DFT results

At the HSE06+D3 level, a nanosheet of SnPtS₂Se₂ (space group Cm) (2 ML) (remark: doubtful) shows a conduction band minimum below the vacuum level of 4.36 eV.
At the CAM-B3LYP level, a neutral Li interstitial in ScIn2CrS6 (space group R3) (40-atom cell) shows a calculated largest spacing between adjacent energy levels near the Fermi level of 2.656 eV, a cell spin magnetic moment of 13 Bohr magnetons and a largest single-site spin moment (m_max) of 3.160 Bohr magnetons.
According to r²SCAN, a neutral O interstitial in Ba3Ti2SnO9 (space group Cmm2) (30-atom cell) has a largest displacement of a host atom of 0.698 Å.
At the HSE level, the Bi_Te defect (next to 2 Hf and 1 Pt) in a sheet of Hf₂PtSe₄Te₂ (1 of 10 replaced) (remark: doubtful: the run may have ended in a false, metastable or unconverged electronic or spin state) shows a workfunction of 4.45 eV.
At the GGA-PBEsol level, Ir substituting for Cr in TaCr2 (space group Fd-3m) (1 in 16) shows a DOS near EF (about ±0.4 eV) of 1.132 states/eV per atom.
According to PET-OMat-S (machine-learned potential), Ru₃CuNiAl₅ (space group Pm) has a transverse acoustic velocity vT in polycrystalline form of 3.695 km/s and a ΘD (elastic) of 517.5 K.
According to evGW0@r2SCAN, RuCd₂C₆N₆ (space group P-31m) has a calculated largest spacing between adjacent energy levels near the Fermi level of 4.529 eV and a calculated occupied-unoccupied gap of 4.529 eV.
At the HSE level, Ir₂CoAl(11-20) (space group P3m1) (slab thickness = 6.8 Å) shows a calculated E_gap of 0.00 eV.
At the HSE03 level, Sc₃AgZn₈ (space group P3m1) shows an average volume per atom of 16.7 Å³/atom.
At the r2SCAN+D3(BJ) level, the Na_Zn defect in LiNbO3-type ZnGeO₃ (1 of 8 replaced) (remark: doubtful: the moment doesn't fit the electron count, so bands are partly filled on this k-mesh) shows a cell spin magnetic moment of 0.833 Bohr magnetons and a largest single-site spin moment (m_max) of 0.058 Bohr magnetons.
According to r2SCAN+rVV10, ZrTiFe2H2 (space group C2/m) (remark: doubtful: the cells may be in different spin or electronic states, so their differences needn't come from the stated change) has a DOS near EF (about ±0.4 eV) of 0.571 states/eV per atom and a mixing enthalpy with respect to Pmma TiFeH and Pmma ZrFeH of 89.95 meV/atom.
According to r2SCAN+rVV10, Ni5Sb2 (space group P-1) has a DOS near EF (about ±0.4 eV) of 0.717 states/eV per atom.
According to GGA-PBEsol, the Sb_S defect in Ag₂Al₂STe₃ (space group C2) (1 of 6 replaced) has a substitution energy E_sub of 2.19 eV.
According to HSE, Cd₄SeSTe₂ (space group I-4) has an average volume per atom of 31.0 Å³/atom.
According to HSE12, In₃Ga₂Te₅(1 1 0) (space group I4/mmm) (slab thickness = 12.1 Å) has a calculated E_gap of 0.00 eV.
According to r2SCANh, the Fe_Ge defect in α-GeTe (space group R3m) (3.7% Fe substitution) (remark: doubtful: the k-points may have missed a band edge, or a crossing of bands) has a calculated largest spacing between adjacent energy levels near the Fermi level of 1.189 eV and a calculated occupied-unoccupied gap of 1.189 eV. Experiment gives undoped GeTe (R3m) an optical gap of 0.5 eV.